Cr4Mn2Al3C3 (C2/c) was studied in r2SCAN, where its electronic DOS at the Fermi energy equals 0.28 per eV per atom.